DFT (r2SCAN) gives Sc₃Zn₃N (Fd3̄m, #227) a mean Sc Bader volume of 11.4 Å³, a mean Zn Bader volume of 19.2 Å³ and a mean N Bader volume of 14.7 Å³.
r2SCAN+rVV10 gives C₁₄H₁₉N₃O₃ (P2₁, #4) a mean C Bader volume of 9.1 Å³, a mean H Bader volume of 6.1 Å³, a mean O Bader volume of 18.0 Å³ and a mean N Bader volume of 14.9 Å³.
DFT (r2SCAN) gives BaMn₂AsN₂ (P1̄, #2) a mean Ba Bader volume of 27.9 Å³, a mean Mn Bader volume of 11.2 Å³, a mean As Bader volume of 31.4 Å³ and a mean N Bader volume of 17.9 Å³.
r2SCAN+U gives CsPuO₂(CO₃) (P6₃/mmc, #194) a mean Cs Bader volume of 35.2 Å³, a mean Pu Bader volume of 15.5 Å³, a mean C Bader volume of 3.5 Å³ and a mean O Bader volume of 16.1 Å³.
DFT (r2SCAN) predicts that RuIrZnGa (F4̄3m, #216) has a mean Ru Bader volume of 15.6 Å³, a mean Ir Bader volume of 18.3 Å³, a mean Zn Bader volume of 9.8 Å³ and a mean Ga Bader volume of 10.3 Å³.
DFT (r2SCAN) gives Ba₂Au₃Al₄Si (P4̄m2, #115) a mean Ba Bader volume of 25.0 Å³, a mean Au Bader volume of 33.9 Å³, a mean Al Bader volume of 11.1 Å³ and a mean Si Bader volume of 27.5 Å³.
DFT (r2SCAN) predicts that Na₄SnCl₆ (Cmcm, #63) has a mean Na Bader volume of 9.1 Å³, a mean Sn Bader volume of 22.5 Å³ and a mean Cl Bader volume of 33.3 Å³.
DFT (r2SCAN) predicts that VFePt (Cmcm, #63) has a mean V Bader volume of 10.2 Å³, a mean Fe Bader volume of 11.5 Å³ and a mean Pt Bader volume of 19.7 Å³.